DFT results

* NaTaO2 (P63/mmc): DFT-HSE06 magnetic moment 0.00 Bohr magnetons per atom
* ZnGaAsS (Pmm2): DFT-r2SCAN magnetic moment 0.00 Bohr magnetons per atom
* Sr2NiO4 (Fd-3m): DFT-r2SCAN magnetic moment 0.57 Bohr magnetons per atom
* Cu2In5O4Cl4 (Pmmn): DFT-r2SCAN magnetic moment 0.00 Bohr magnetons per atom
* MnOs3B8 (P63/mmc): DFT-PBEsol magnetic moment 0.00 Bohr magnetons per atom
* SnNb2O6 (C2/c): DFT-r2SCAN magnetic moment 0.00 Bohr magnetons per atom
* InWO4 (C2/m): r2SCAN+U magnetic moment 0.00 Bohr magnetons per atom
* IrB (F-43m): r2SCAN+rVV10 magnetic moment 0.00 Bohr magnetons per atom
* Ca3MgAl6O12 (R3m): DFT-r2SCAN magnetic moment 0.00 Bohr magnetons per atom
* Li4Al8Nb3VN16 (P21): DFT-r2SCAN magnetic moment 0.00 Bohr magnetons per atom
* MgZn2BeTe4 (I-4): DFT-r2SCAN magnetic moment 0.00 Bohr magnetons per atom
* CaAl2SiS6 (Cccm): DFT-r2SCAN magnetic moment 0.00 Bohr magnetons per atom
* W2N3 (P63/mmc): r2SCAN+rVV10 magnetic moment 0.00 Bohr magnetons per atom
* Cu5AlSi (Cm): DFT-r2SCAN magnetic moment 0.00 Bohr magnetons per atom
* AgAlP2S6 (P-31c): r2SCAN+rVV10 magnetic moment 0.00 Bohr magnetons per atom
* KTlF2 (P4/nmm): rev-vdW-DF2 magnetic moment 0.00 Bohr magnetons per atom